Simulation summary

crystal  symmetry  system  method  remark  log10 of the vacancies per host atom needed to trap half of the B (100 °C)  log10 of the vacancies per host atom needed to trap half of the B (400 °C)  log10 of the vacancies per host atom needed to trap half of the B (800 °C)
ZrSi2  Cmcm, orthorhombic  B trapped at a vacancy of Zr  RPBE on rescaled r2SCAN geometries  not checked against measurements  -21.0  -12.1  -8.0
CoSi  P213, cubic  B trapped at a vacancy of Si  r²SCAN  not checked against measurements  -56.4  -31.8  -20.5